First-principles data

| crystal | system | functional | remark | result |
|---|---|---|---|---|
| an isolated pair of neutral N and Rh atoms | lowest electronic state found, relative to the separate atoms | scalar-relativistic Hartree-Fock | not checked against measurements | E_int at R = 1 Å 33.00 eV; E_int at R = 1.1 Å 18.69 eV; E_int at R = 1.2 Å 10.63 eV; E_int at R = 1.3 Å 6.064 eV; E_int at R = 1.4 Å 3.727 eV; E_int at R = 1.5 Å 2.634 eV |
| gaseous CHCl | name: chloromethylene | PBE0-D3(BJ)//ωB97X-D3(BJ) | a ground state's spin is unsure | vertical ionization energy 9.62 eV; adiabatic ionization energy 8.99 eV |